DFT results

* Ta3W2Mo2 (P-1), (010) surface, 6.0 Å film: DFT-PBEsol (remark: doubtful: a label or description may not fit the structure that was computed) surface energy per unit area 3.69 J/m2
* (001) CaAs2 surface (Pnma, No. 62), film 15.5 angstroms in thickness: SevenNet-0 (machine-learned potential) surface energy per unit area 0.51 J/m2
* NpPd2Si2 (I4/mmm), (100) surface, 6.0 Å film: PBEsol+SOC (remark: not the ground state) surface energy per unit area 1.84 J/m2
* (11-20) BaPt3 surface (R-3m, No. 166), film 9.1 angstroms in thickness: DFT-HSE06 (remark: doubtful: it includes the strain energy of another functional's geometry) surface energy per unit area 1.24 J/m2
* (100) BaCaCdSb2 surface (Cmc2_1, No. 36), film 4.7 angstroms in thickness: r2SCAN+D3(BJ)-ATM (remark: doubtful: it includes the strain energy of another functional's geometry) surface energy per unit area 0.80 J/m2
* (10-10) Pd2AgZn6 surface (P-62m, No. 189), film 6.4 angstroms in thickness: DFT-r2SCAN surface energy per unit area 1.23 J/m2
* (110) Heusler TiPd2Al surface, film 10.9 angstroms in thickness: SOGGA (remark: doubtful: it includes the strain energy of another functional's geometry) surface energy per unit area 1.79 J/m2
* (110) WRu2Zn surface (P4/mmm, No. 123), film 4.3 angstroms in thickness: DFT-r2SCAN surface energy per unit area 2.43 J/m2
* (100) Sc2Ti2Sn2O surface (I4/mmm, No. 139), film 10.3 angstroms in thickness: DFT-r2SCAN surface energy per unit area 1.44 J/m2
* (100) Rb2TiCl4Br2 surface (I4/mmm, No. 139), film 3.6 angstroms in thickness: r2SCAN+D3(BJ)-ATM surface energy per unit area 0.19 J/m2
* (110) Fr2RbLuF6 surface (Fm-3m, No. 225), film 6.8 angstroms in thickness: vdW-DF2 (remark: doubtful: it includes the strain energy of another functional's geometry) surface energy per unit area 0.34 J/m2
* (001) Ca5Au2 surface (C2/c, No. 15), film 7.6 angstroms in thickness: DFT-r2SCAN surface energy per unit area 0.66 J/m2
* (001) Ag2CuIn4 surface (C2/m, No. 12), film 10.5 angstroms in thickness: HSE03 (remark: doubtful: it includes the strain energy of another functional's geometry) surface energy per unit area 0.61 J/m2
* (100) Mg2Pd3Zn4 surface (C2/m, No. 12), film 8.3 angstroms in thickness: vdW-DF-cx (remark: doubtful: it includes the strain energy of another functional's geometry) surface energy per unit area 1.76 J/m2
* (100) Y2Rh2Zn surface (C2/c, No. 15), film 19.1 angstroms in thickness: DFT-r2SCAN surface energy per unit area 1.40 J/m2
* ZrMoGe (Pnma), (001) surface, 8.3 Å film: DFT-HSE06 (remark: doubtful: it includes the strain energy of another functional's geometry) surface energy per unit area 2.44 J/m2